Calculated properties

PBE+SOC run on gold copper iodide AuCuI2 (P3m1, trigonal) (remark: doubtful: it includes the strain energy of another functional's geometry) finished: formation energy = -0.1 eV per atom
PBE run on barium manganese fluoride BaMnF4 (Cmc21, orthorhombic), moments aligned ferromagnetically finished: formation energy = -3.1 eV per atom
r2SCAN run on NaRb3H4 (Pmmm) finished: formation energy = -0.2 eV per atom
PBE run on sodium lithium chloride Na3LiCl4 (P-43m, cubic) finished: formation energy = -1.8 eV per atom
PBEsol run on Ni3Au2Ag3Sn4 (P2/m) (remark: doubtful: it includes the strain energy of another functional's geometry) finished: formation energy = -0.1 eV per atom
PBEsol run on Ti2RhCu intermetallic (P4/mmm, tetragonal) finished: formation energy = -0.4 eV per atom
SevenNet-l3i5 (machine-learned potential) run on hafnium niobium oxide HfNbO4 (R-3m, rhombohedral) finished: formation energy = -2.8 eV per atom
r2SCAN run on Sn6SeTe5 (P2/m, monoclinic) finished: formation energy = -0.3 eV per atom